Simulation summary

Compound & Case & Method & Remark & Net spin on the atom (in its Voronoi cell) [electrons] \\
\hline
zinc-blende SiGe & Ge vacancy (V_Ge), an ordered alloy, charge -2, spin 1, about D2d symmetry, nucleus: Si with 4 Ge at 2.40 to 2.41 Å, 4.19 Å from the atom with the most spin, mean of 8 alike & r²SCAN on HSE06 geometries & a lower, rearranged state exists; the state is in doubt & 0.018 \\
3C-GaP & P vacancy (V_P), charge +2, spin 1/2, about C3v symmetry, nucleus: Ga with 3 P at 2.31 Å, 4.32 Å from the atom with the most spin & r²SCAN on HSE06 geometries & this charge is never the stable one & 0.139 \\
Si-I & Ru interstitial (Ru_i), charge -1, spin 1/2, about D2d symmetry, nucleus: Si with 4 Si at 2.35 to 2.38 Å and 1 Ru at 2.68 Å, 2.68 Å from the atom with the most spin, mean of 2 alike & DD-PBE0 on HSE06 geometries & - & -0.001 \\
θ-Al2O3 & F replacing O (F_O), charge 0, spin 1/2, on the O site with 3 Al at a mean 1.79 Å, about Cs symmetry, nucleus: F with 3 Al at 1.81 to 1.98 Å, part of the defect, 1.97 Å from the atom with the most spin & PBEsol on HSE06 geometries & this charge is never the stable one & 0.104 \\